DFT results

a 3-atom Ti cluster on bare Si(100), with buckled dimers (p(2×2)), lowest heaped or upright form / r2SCAN+rVV10 (remark: may include a change of the surface itself; an atom lies within the surface) / minimum intra-cluster Ti-Ti bond length: 2.70 Å / distance to the nearest surface Si atom: 2.49 Å / Bader charge transfer from the cluster to the support (positive when the cluster loses electrons): 2.73 e / m_s of the cluster (Hirshfeld, net): 2.7 μ_B / adhesion energy relative to the free cluster frozen in its supported geometry (positive = bound): 10.19 eV
methyl-functionalized amorphous SiO2 (model of SiOCH) with 2.8 Si-CH3/nm² and 1.4 OH/nm², reaction O-H* + SiH4 → O-SiH3* + H2, 1.45 nm² supercell, gas pressure 10 Pa / transition-state theory on rev-vdW-DF2//r2SCAN+rVV10 (remark: this method missed its lab check on sticking probabilities; one patch of a glass that a learned potential made; the slab may have a lower form) / Arrhenius activation energy at 250 °C, relative to the adsorbed state: 1.54 eV / log10 of the forward rate constant from the adsorbed state (s⁻¹) at 250 °C: -3.4 / log10 of the back-reaction rate constant in s⁻¹ at 250 °C: -12.5 / base-10 logarithm of the reactive sticking coefficient, 250 °C: -15.5